Simulation summary

ordered Ge0.375Si0.625 (Cmm2), +0.8% uniaxial strain along [010] | PBEsol | volume per atom 21.2 Å³/atom
TaNbO5 (Pm) | PBEsol (remark: doubtful: it includes the strain energy of another functional's geometry) | formation energy -2.78 eV atom⁻¹
HfVO4 (R-3m) | MACE-MPA-0 (machine-learned potential) | bulk modulus K 260 GPa
Cr2Tl (I4/mmm), +1.5% uniaxial strain along [001] | PBEsol | lattice constant a 3.016 Å | lattice constant c 9.683 Å | ρ 11.63 g/cm^3 | average nearest-neighbor distance 2.535 Å | minimum first-shell distance around Tl 2.855 Å | longest center-to-vertex distance in the Tl coordination polyhedron 3.016 Å
YNi4B (P6/mmm), +3% uniaxial strain along [11-20] | PET-OMAD-S (machine-learned potential) | energy relative to the unstrained structure 6.536 meV/atom | uniaxial stress σ (positive in tension) 5.545 GPa
MnS (R-3m) | PBE0 | net spin moment 0.00 μB per atom
LiFeAs (P4/nmm) | PBEsol | net spin moment 0.00 μB per atom
VW (I41/amd) | PBEsol | volume per atom 14.4 Å³/atom
HfSiO4 (I-4m2), +1.5% biaxial strain in the (001) plane | LDA | energy relative to the unstrained structure 4.867 meV/atom | avg. in-plane stress (+ = tension) 4.897 GPa
double perovskite Cs2AgAsCl6 | LAK | volume per atom 29.2 Å³/atom
PtMoSe4 (P3m1) | PBEsol (remark: doubtful: it includes the strain energy of another functional's geometry) | formation energy -0.31 eV atom⁻¹
Fe2Ni2O (Cmmm) | PBEsol | net spin moment 1.50 μB per atom